r2SCAN+rVV10 run on Au3PTe4 (Pmn21) finished: density = 8.17 g/cm³, energy above competing phases = 199 meV/atom, cohesive energy = 3.01 eV/atom, states at Fermi level = 0.08 per eV per atom
r2SCAN run on Sr2GeSe4 (Ama2) finished: density = 4.54 g/cm³, energy above competing phases = -16 meV/atom, cohesive energy = 4.02 eV/atom; vs expt.: density = 4.66 g/cm³ (orthorhombic, calculated from lattice parameters)